Simulation summary

YRuCo2Ga4(10-10) (space group R-3m), 3.5 Å film by MACE-MPA-0 (machine-learned potential) → surface energy 1.44 J/m2